PdSeS (P21/c) was studied in rev-vdW-DF2, where its atomic volume equals 20.0 Å³ per atom. AgInBr2 (silver indium bromide) (P-3m1) (biaxial ε∥ = +3%, (0001) plane) was studied in optB88-vdW, where its calculated smallest valence-to-conduction band gap at the same k-point equals 1.678 eV. AgCrF3 (I4/mcm) (spins ferromagnetic) was studied in PBE, where its magnetic moment per atom equals 0.75 μ_B/atom. Within B3LYP, Ca5As3H (P63/mcm) (biaxial ε∥ = -2%, (0001) plane) is found to have a calculated smallest valence-to-conduction band gap at the same k-point of 1.710 eV. Within PBEsol, SnGeSb2Te5 (Cm) (+2% (010) biaxial strain, out-of-plane dimension fixed) is found to have a mean in-plane stress σ∥ (positive = tensile) of 1.432 GPa. Within r2SCAN, InAl6PAs6 (Imm2) is found to have a reciprocal of the direction-averaged inverse hole effective mass of 0.300 mₑ. Cu2GaAlSe4 (copper gallium aluminum selenide) (I-4) (-1.5% uniaxial deformation along [001]) was studied in LDA, where its calculated band gap Eg equals 0.23 eV. Experimentally, unstrained CuAl0.5Ga0.5Se2 (alloy) has a band gap of 2.21 eV (single crystal, 10 K, from A exciton series, wavelength-modulated reflectivity). Within r2SCAN, TaNbAl6 (C2/m) (at 8 GPa) is found to have an average DOS within approximately ±0.2 eV of the Fermi level of 0.109 states/eV per atom. Within EAM (force field), intermetallic MgAg6 (I4/mmm) (-1% uniaxial deformation along [100]) is found to have an atomic volume of 17.8 Å³ per atom. Within PBEsol, a 2D slab of InS (indium sulfide) (uniaxially strained in-plane by -0.75%, normal to a shortest lattice vector) is found to have an EA of 4.73 eV. Within PBE, a sheet of GeSe is found to have an a-axis length of 3.665 Å, a nearest-neighbor distance averaged over all atoms of 2.564 Å and a geometric thickness (center to center of the outermost atoms) of 1.447 Å. alpha-quartz SiO2 (biaxial ε∥ = +2.4%, (0001) plane) was studied in GW (G₀W₀@PBE), where its calculated band gap Eg equals 8.73 eV. As measured, unstrained SiO2 (quartz, P3121) has a band gap of 9.0 eV (approximate).